Calculated properties

monoclinic SrCF (C2/m)
functional: G0W0+BSE
Eb (lowest direct exciton): 1.467 eV
lowest dipole-allowed exciton energy: 5.793 eV
BSE refractive index at 589 nm: 1.677